Calculated properties

crystal	case	theory	remark	electron affinity [eV]
zirconium disulfide (ZrS₂)	sheet	GGA-PBEsol	-	5.35
GaS	sheet, +0.5% uniaxial strain in its plane, at right angles to a shortest lattice vector	GGA-PBE	-	3.97
tin monoxide (SnO)	sheet	PBE+SOC	-	2.42
ordered GaTe₀.₅Se₀.₅	sheet, uniaxial strain of -1% in the sheet plane, transverse to the shortest primitive vector	HSE06@PBE	doubtful	3.86
LiSbSe₂	sheet, biaxial strain ε_∥ = +2%	GGA-PBE	-	4.77
germanium monosulfide (GeS)	sheet	HSE06@PBE	-	2.94
Sn₂Si₄As₃P₃	sheet	r²SCAN	-	3.88
WSeTe	sheet	GGA-PBEsol	doubtful	3.87
SiP	sheet	LAK	-	3.68
BiSbTe₃	sheet, ε_yy = +1.5%, other strain components zero, y in-plane and ⊥ shortest lattice vector	PBE+D4	-	4.37
BiSbSe₂Te	sheet, biaxial strain ε_∥ = +2.25%	rSCAN	-	4.98
lead(II) oxide (PbO)	sheet, +2% uniaxial strain along the shortest lattice vector	PBE+D3(BJ)	-	2.09
molybdenum trioxide (MoO₃)	sheet, biaxial strain ε_∥ = -1.6%	TPSS	-	6.76
ScInSTe₂	sheet, biaxial strain ε_∥ = -2%	HSE	doubtful	4.38
germanium telluride (GeTe)	sheet	HSE	-	3.29
GeSSe	sheet	r²SCAN	-	5.80
hafnium disulfide (HfS₂)	sheet	HSE06@PBE	-	4.73
HfSn3Se6S2	sheet	GGA-PBEsol	-	5.82
Mo2S3Te	sheet, -3% biaxial strain in its plane	HSE06@PBE	-	3.51
GeBi₂Te₄	sheet	vdW-DF-cx	doubtful	4.87
ordered Hf₀.₅Zr₀.₅S₂	sheet	PW91	-	5.29
BiSbS₃	sheet	GGA-PBE	-	5.18
BO2N	sheet, +1% uniaxial strain in its plane, at right angles to a shortest lattice vector, other dimensions held	rev-vdW-DF2	doubtful	7.39
GaN	sheet	GGA-PBE	-	3.12